[r2SCAN+rVV10] C7H5Cl2FN2O3 (P-1, No. 2): single-crystal elastic constant C11 = 25.5 GPa, single-crystal elastic constant C12 = 9.7 GPa, single-crystal elastic constant C13 = 8.2 GPa, single-crystal elastic constant C22 = 35.6 GPa, single-crystal elastic constant C23 = 7.7 GPa, single-crystal elastic constant C33 = 33.2 GPa
[r2SCAN+rVV10] KAs (P2_12_12_1, No. 19): single-crystal elastic constant C11 = 42.2 GPa, single-crystal elastic constant C12 = 12.3 GPa, single-crystal elastic constant C13 = 13.5 GPa, single-crystal elastic constant C22 = 31.7 GPa, single-crystal elastic constant C23 = 11.2 GPa, single-crystal elastic constant C33 = 35.6 GPa
[r2SCAN meta-GGA] Mn3GeC (Pm-3m, No. 221): net spin moment = 0.00 Bohr magnetons per atom
[r2SCAN meta-GGA] YPd14Sn (P4/mmm, No. 123): closest Pd–Pd contact distance = 2.77 Å, Pd–Sn nearest-neighbor distance = 2.82 Å, Y–Pd nearest-neighbor distance = 2.82 Å
[r2SCAN+rVV10 shifted to the HSE06 gap] NbOF3 (Immm): index of refraction along a at a wavelength of 589 nm = 2.36, b-axis refractive index at 589 nm = 1.65, refractive index along the c axis at 589 nm = 1.87
[r2SCAN meta-GGA] Rh3GeBi2 (Cmc21): density of electronic states at εF = 0.50 per eV per atom
[r2SCAN meta-GGA] Sr2Rh3Cu (R-3m, No. 166): resistivity × MFP, worst axis = 157 ×10⁻¹⁶ Ω m²
[r2SCAN meta-GGA] YAuZn3 (Cmcm, No. 63): single-crystal elastic constant C44 = 37.0 GPa, single-crystal elastic constant C55 = 2.0 GPa, single-crystal elastic constant C66 = 37.6 GPa